Computed values

[GGA-PBEsol] TaTe2Br2 in C2/m: density of states N(E) averaged over approximately EF ± 0.2 eV = 0.382 states/eV per atom, GH = 15.90 GPa, polycrystalline Young's modulus (Hill) = 40.67 GPa, VRH Poisson's ratio = 0.279, longitudinal wave velocity of the polycrystalline aggregate = 2.678 km/s, polycrystalline shear wave velocity = 1.483 km/s
[mBEEF] ThCd2 in P6/mmm, (10-11) surface, 10.6 Å film (remark: doubtful): density of states N(E) averaged over approximately EF ± 0.2 eV = 0.758 states/eV per atom
[WC] YNi2SiP in I4mm, (100) face, 7.7 Å film: density of states N(E) averaged over approximately EF ± 0.2 eV = 0.631 states/eV per atom
[r²SCAN] NbV2Ga2 in C2/m, (001) surface, 9.7 Å film: density of states N(E) averaged over approximately EF ± 0.2 eV = 0.658 states/eV per atom, spin polarisation near the Fermi level = 31.88 %, highest spin magnetic moment among all atomic sites = 2.393 μ_B
[GAM] CoAg2Cu3 in P-3m1, (11-20) face, 8.0 Å film: density of states N(E) averaged over approximately EF ± 0.2 eV = 0.631 states/eV per atom, spin polarisation near the Fermi level = -41.61 %, highest spin magnetic moment among all atomic sites = 1.930 μ_B
[MGGAC] Hf2MoIn in P4/mmm: density of states N(E) averaged over approximately EF ± 0.2 eV = 0.501 states/eV per atom, mean carrier speed at the Fermi energy = 4.377 10⁵ m/s
[HSE] Pd2In in Pnma, (001) face, 16.5 Å film: density of states N(E) averaged over approximately EF ± 0.2 eV = 0.305 states/eV per atom
[DFT-LDA] SnSi4C3Ge2 in Imm2: density of states N(E) averaged over approximately EF ± 0.2 eV = 0.165 states/eV per atom
[r2SCAN+SOC] TaMo in I4/mmm, (110) surface, 8.0 Å film: density of states N(E) averaged over approximately EF ± 0.2 eV = 0.978 states/eV per atom
[HSEsol+SOC] NiAu5, (100) film, about 13 Å thick ({100} on the underlying tetragonal axes), with Cu for the outermost Au: density of states N(E) averaged over approximately EF ± 0.2 eV = 0.333 states/eV per atom
[GGA-PBEsol] AuAg4 in I4/mmm, (001) face, 10.3 Å film: density of states N(E) averaged over approximately EF ± 0.2 eV = 0.253 states/eV per atom
[HSE] ScAg8 in I4/mmm, (110) face, 12.2 Å film: density of states N(E) averaged over approximately EF ± 0.2 eV = 0.364 states/eV per atom
[SCAN+rVV10] Ti3V in Cmcm, (110) face, 10.8 Å film: density of states N(E) averaged over approximately EF ± 0.2 eV = 1.273 states/eV per atom
[r2SCAN+SOC] TiAu2Zn2 in Cmcm, (001) surface, 8.6 Å film: density of states N(E) averaged over approximately EF ± 0.2 eV = 0.586 states/eV per atom
[r2SCAN+D3(BJ)] Ti4Nb2CN5 in C2/m, (100) surface, 13.6 Å film: density of states N(E) averaged over approximately EF ± 0.2 eV = 0.416 states/eV per atom
[r²SCAN] V-phase Sc2AlSi2, (100) face, 9.8 Å film (remark: doubtful): density of states N(E) averaged over approximately EF ± 0.2 eV = 0.590 states/eV per atom
[r2SCAN+rVV10] SrMgPd2 in R-3m, (11-20) surface, 4.5 Å film: density of states N(E) averaged over approximately EF ± 0.2 eV = 0.508 states/eV per atom
[r2SCAN+SOC] Zr8Au in I4/mmm, (001) face, 8.4 Å film: density of states N(E) averaged over approximately EF ± 0.2 eV = 0.928 states/eV per atom
[r2SCAN+SOC] Sc2Al3Ge2 in C2/m: density of states N(E) averaged over approximately EF ± 0.2 eV = 0.306 states/eV per atom
[r²SCAN] Hf2Ge in I4/mcm, (100) face, 6.5 Å film: density of states N(E) averaged over approximately EF ± 0.2 eV = 0.744 states/eV per atom
[HSE] MnFeAl in I4mm: density of states N(E) averaged over approximately EF ± 0.2 eV = 0.328 states/eV per atom, spin polarisation near the Fermi level = -7.83 %, highest spin magnetic moment among all atomic sites = 3.458 μ_B
[HSEsol] CaMg3Zn in P21/m: density of states N(E) averaged over approximately EF ± 0.2 eV = 0.425 states/eV per atom
[r²SCAN] CoNi in Pnma: density of states N(E) averaged over approximately EF ± 0.2 eV = 0.672 states/eV per atom, spin polarisation near the Fermi level = -61.13 %, highest spin magnetic moment among all atomic sites = 1.990 μ_B [measured: CoNi (Fm-3m): ordered moment = 1.8 μB (for Co, neutron diffraction)]
[GGA-PBEsol] HfZrCoSi2 in C2/m, (010) face, 5.8 Å film: density of states N(E) averaged over approximately EF ± 0.2 eV = 0.979 states/eV per atom
[EV93] BaRh2Sb in R-3m, (10-10) face, 3.9 Å film (remark: doubtful: the average over energy may be far from the value at the Fermi level itself, and can even change the other way): density of states N(E) averaged over approximately EF ± 0.2 eV = 0.544 states/eV per atom
[r²SCAN] Nb5Ir4Rh in P4/mmm, (101) face, 5.6 Å film: density of states N(E) averaged over approximately EF ± 0.2 eV = 0.921 states/eV per atom
[GGA-PBEsol] SrMgAgAl2 in Imm2: density of states N(E) averaged over approximately EF ± 0.2 eV = 0.520 states/eV per atom, GH = 26.67 GPa, polycrystalline Young's modulus (Hill) = 68.71 GPa, VRH Poisson's ratio = 0.288, longitudinal wave velocity of the polycrystalline aggregate = 4.742 km/s, polycrystalline shear wave velocity = 2.587 km/s
[rev-vdW-DF2] RhPdZnGa, (110) film, about 8 Å thick, with Sn for the outermost Ga: density of states N(E) averaged over approximately EF ± 0.2 eV = 0.300 states/eV per atom
[optPBE-vdW] HfTa2Te6 in C2/m, ultrathin sheet, 2 layers: density of states N(E) averaged over approximately EF ± 0.2 eV = 0.639 states/eV per atom
[vdW-DF-cx] Y5Bi4Se in I4/m, (100) surface, 14.5 Å film: density of states N(E) averaged over approximately EF ± 0.2 eV = 0.248 states/eV per atom
[GGA-PBEsol] Pd2Ni2AgIn5 in P3m1: density of states N(E) averaged over approximately EF ± 0.2 eV = 0.421 states/eV per atom, GH = 40.01 GPa, polycrystalline Young's modulus (Hill) = 107.2 GPa, elastic constant C11 = 159.9 GPa, elastic constant C12 = 94.55 GPa, elastic constant C13 = 71.76 GPa
[mBEEF] Zr3Zn4In2 in C2/m: density of states N(E) averaged over approximately EF ± 0.2 eV = 0.417 states/eV per atom